Simulation summary

crystal  space group  case  measured  theory  result
Ga2NCl  #187  -  -  r2SCAN+rVV10  density 3.936 g/cm^3; avg. NN distance r_NN 2.196 Å; unit-cell parameter a 3.228 Å; c 17.66 Å; average Cl-site bond length (3 nearest neighbors) 2.528 Å
Mg2HgPAs  #156  -  -  PBE  density 5.522 g/cm^3; avg. NN distance r_NN 2.701 Å; unit-cell parameter a 4.233 Å; c 6.881 Å; average Hg-site bond length (4 nearest neighbors) 2.716 Å
Chevrel-phase NdMo6S8  -  -  a = 9.1, c = 11.42 Å (rhombohedral, hexagonal axes)  PBEsol  density 6.092 g/cm^3; avg. NN distance r_NN 2.423 Å; unit-cell parameter a 8.990 Å; c 11.41 Å; mean first-shell distance at the S site 2.457 Å
HfSiC2  #186  -  -  PBE  density 7.197 g/cm^3; avg. NN distance r_NN 1.958 Å; unit-cell parameter a 3.369 Å; c 10.83 Å; average Hf-site bond length (4 nearest neighbors) 2.130 Å
Cu3Al4  #12  -  -  PBEsol  density 4.824 g/cm^3; avg. NN distance r_NN 2.441 Å; unit-cell parameter a 11.44 Å; lattice parameter b 3.902 Å; c 4.917 Å; interaxial angle β in the conventional cell 110.6 deg
cubic gallium(III) phosphide  -  +1% uniaxial strain along [110]  unstrained GaP (zinc-blende, F-43m): density = 4.129 g/cm³ (X-ray density from lattice constant)  PBEsol  density 4.126 g/cm^3; avg. NN distance r_NN 2.358 Å; minimum distance from Ga to its nearest neighbors 2.358 Å; maximum distance from Ga to its first-shell neighbors 2.365 Å; average transverse strain -0.230 %
WTa2N3  P-6m2  -  -  PBEsol  density 15.55 g/cm^3; avg. NN distance r_NN 2.200 Å; unit-cell parameter a 2.905 Å; c 8.587 Å; average Ta-site bond length (6 nearest neighbors) 2.214 Å
WTiS2Te2  #187  -  -  PBE+D3(BJ)  density 7.319 g/cm^3; avg. NN distance r_NN 2.585 Å; unit-cell parameter a 3.407 Å; c 12.44 Å; average Ti-site bond length (6 nearest neighbors) 2.455 Å